Simulation summary

Calculations on Co4Si (I4/m) (ε_[001] = -1.5%, uniaxial) with BEEF-vdW yield a calculated band gap of 0.00 eV. With GGA-PBEsol, we obtain for Br2HK (I4/mcm) a calculated band gap of 4.42 eV.